{"compound": "SnSi₅C₃Ge₃", "space_group": "Cm", "method": "SevenNet-0 (machine-learned potential)", "formation energy [eV per atom]": 0.20}
{"compound": "SiC", "space_group": "Imm2", "system": "-4.5% biaxial strain in the (001) plane", "method": "PBEsol", "energy relative to the unstrained cell [meV/atom]": 55.81, "mean in-plane stress, positive in tension [GPa]": -18.51}
{"compound": "Pb2HfNbO6", "space_group": "P4/mmm", "system": "+0.75% biaxial strain in the (100) plane", "method": "PBEsol", "lattice constant c [Å]": 8.207, "density [g/cm³]": 9.500, "mean distance to the nearest neighbour [Å]": 2.199, "shortest distance from Hf to its first shell of neighbours [Å]": 2.028, "longest distance from Hf to its first shell of neighbours [Å]": 2.090, "strain normal to the (100) plane [%]": -0.449}
{"compound": "WSeTe", "system": "sheet", "method": "PBEsol", "electron affinity [eV]": 3.44}
{"compound": "Mg₃Zn₂CdO₆", "space_group": "Pm", "system": "-1.6% uniaxial strain along [010]", "method": "HSE06@PBE", "calculated band gap [eV]": 2.76}
{"compound": "LiAgTa₂O₆", "space_group": "R3", "method": "PBE", "formation energy [eV per atom]": -2.33}
{"compound": "LaCu₂", "space_group": "P6/mmm", "method": "PBEsol", "formation energy [eV per atom]": -0.17}
{"compound": "In₄O₄TeSe", "space_group": "Cmmm", "method": "SevenNet-l3i5 (machine-learned potential)", "remark": "without LO-TO splitting", "highest zone-center phonon frequency [cm⁻¹]": 527}